1. the gas-phase reaction Al(CH3CH(CH2)CH3)F2 → Al(CH3CHCH2)F2 + CH3: rev-vdW-DF2//PBE0-D3(BJ) (remark: not checked against measurements) 298 K enthalpy of reaction 321.0 kJ/mol